diamond cubic Si (Fd-3m, cubic), C(i) defect, charge +1, spin 1/2, about C2v symmetry, nucleus: Si with 4 Si at 2.34 to 2.36 Å, 5.32 Å from the atom with the most spin, mean of 4 alike by PBEsol on HSE06 geometries (remark: another electronic state than HSE06's) -> N↑ − N↓ in the atom's Voronoi cell 0.009 electrons
4H-SiC (P63mc), Fe on Si's site, 4H polytype, charge +2, spin 1, on the hexagonal site of Si, about C3v symmetry, nucleus: Si with 4 C at 1.87 to 1.93 Å, 3.11 Å from the atom with the most spin, mean of 3 alike by DD-PBE0 on HSE06 geometries (remark: may be spin-contaminated) -> N↑ − N↓ in the atom's Voronoi cell 0.012 electrons
quartz (SiO2) (P3221, trigonal), (O(i)–O(i)) defect complex, charge -1, spin 1/2, about C1 symmetry, nucleus: Si with 4 O at 1.61 to 1.62 Å, 2.92 Å from the atom with the most spin by DD-PBE0 on HSE06 geometries -> N↑ − N↓ in the atom's Voronoi cell 0.000 electrons
monoclinic HfO2 (P21/c), La on Hf's site next to interstitial H, charge -1, spin 1/2, about C1 symmetry, nucleus: Hf with 7 O at 2.05 to 2.26 Å, 3.46 Å from the atom with the most spin by HSE06 (remark: this charge is never the stable one) -> N↑ − N↓ in the atom's Voronoi cell 0.016 electrons, d-orbital spin population in the atom's PAW sphere 0.016 electrons
beta-Si3N4, Sn(Si) defect, charge -1, spin 1/2, about Cs symmetry, nucleus: Sn with 4 N at 2.03 to 2.11 Å, part of the defect and with the most spin by DD-PBE0 on HSE06 geometries (remark: this charge is never the stable one) -> N↑ − N↓ in the atom's Voronoi cell 0.406 electrons